First-principles data

Task: estimate the DFT-PBEsol result for randomly placed Ti atoms on Sc sites in Al3Sc (scandium trialuminide) in No. 221 (12% of Sc sites, equivalent to 2.9 per 100 total lattice sites).
Answer: shortest distance from Ti to the nearest Ti 4.04 Å, shortest distance from Ti to the nearest Sc 4.03 Å, shortest distance from Ti to the nearest Al 2.81 Å, shortest distance from Sc to the nearest Sc 4.01 Å, shortest distance from Sc to the nearest Al 2.85 Å and shortest distance from Al to the nearest Al 2.79 Å